Within DFT (PBEsol), cubic Ag2AlSc (110) (Fm-3m, No. 225) (6.9 Å thick layer) is found to have an average nearest-neighbor distance of 2.774 Å, an extent of the slab's atomic coordinates along the surface normal of 4.806 Å and a smallest interatomic separation of 2.736 Å.

orthorhombic Ni2PdSi6 (Fmmm, No. 69) was studied in DFT (PBEsol), where its mean atomic volume equals 14.0 Å³/atom.